Calculated properties

We ran r2SCAN on Sc$_2$PdSb$_3$ [P-4m2] (remark: doubtful) and found that its density of states within about 0.2 eV of the Fermi level is 0.574 states/eV per atom. When URhP$_2$ [P4/nmm] is calculated with r2SCAN, the density of states within about 0.2 eV of the Fermi level is 0.917 states/eV per atom. When Ta$_2$Sn [I4/mmm] is calculated with AM05, the density of states within about 0.2 eV of the Fermi level is 0.452 states/eV per atom and the mean Fermi velocity is 5.059 10⁵ m/s. When D022-MgAl$_3$ is calculated with r2SCAN, the density of states within about 0.2 eV of the Fermi level is 0.356 states/eV per atom, the mean Fermi velocity is 12.82 10⁵ m/s, the shear modulus (Hill average) is 40.98 GPa, the Young's modulus (Hill average) is 104.0 GPa, the elastic constant C11 is 122.2 GPa and the elastic constant C12 is 53.93 GPa. We ran SCAN on LaCuGe [P-6m2] (+0.75% biaxial strain in the (0001) plane) and found that its density of states within about 0.2 eV of the Fermi level is 0.570 states/eV per atom, its mean Fermi velocity is 2.579 10⁵ m/s, its energy relative to the unstrained cell is 1.029 meV/atom and its mean in-plane stress, positive in tension is 1.520 GPa. When BaGd2Se3 [P-3m1] (on the lattice of BaLa2Se3) is calculated with PBEsol, the density of states within about 0.2 eV of the Fermi level is 1.718 states/eV per atom, the spin polarisation near the Fermi level is -76.65 %, the shear modulus (Hill average) is 29.43 GPa, the Young's modulus (Hill average) is 70.91 GPa, the elastic constant C11 is 75.59 GPa and the elastic constant C12 is 15.92 GPa. When MoCo4Ni3 [I4/mmm] (at 6 GPa) is calculated with r2SCAN, the density of states within about 0.2 eV of the Fermi level is 0.968 states/eV per atom, the spin polarisation near the Fermi level is -34.45 % and the largest spin moment on one atom is 1.500 μB. When tetragonal AuMn2CrN [P4/mmm, no. 123] is calculated with PBEsol+SOC, the density of states within about 0.2 eV of the Fermi level is 1.010 states/eV per atom, the largest spin moment on one atom is 3.029 μB and the largest orbital moment on one atom, in size is 0.038 μB. We ran rev-vdW-DF2 on Ge$_3$Te$_4$ [R-3m] (remark: doubtful) and found that its density of states within about 0.2 eV of the Fermi level is 0.571 states/eV per atom. We ran PBEsol on SbGa$_4$NAs$_4$ [R3m] and found that its density of states within about 0.2 eV of the Fermi level is 0.030 states/eV per atom. When PuRu [Pm-3m] (+1.6% uniaxial strain along [110]) is calculated with PBEsol (remark: doubtful), the density of states within about 0.2 eV of the Fermi level is 2.452 states/eV per atom, the mean Fermi velocity is 1.689 10⁵ m/s, the spin polarisation near the Fermi level is 79.57 %, the largest spin moment on one atom is 4.427 μB, the energy relative to the unstrained cell is -0.018 meV/atom and the uniaxial stress, positive in tension is 0.247 GPa. We ran PBEsol on Sc$_2$ZnAl [P4/mmm] and found that its density of states within about 0.2 eV of the Fermi level is 0.642 states/eV per atom, its mean Fermi velocity is 3.236 10⁵ m/s, its shear modulus (Hill average) is 48.56 GPa, its Young's modulus (Hill average) is 121.9 GPa, its Poisson's ratio (Hill average) is 0.255 and its longitudinal speed of sound in a polycrystal is 5.992 km/s.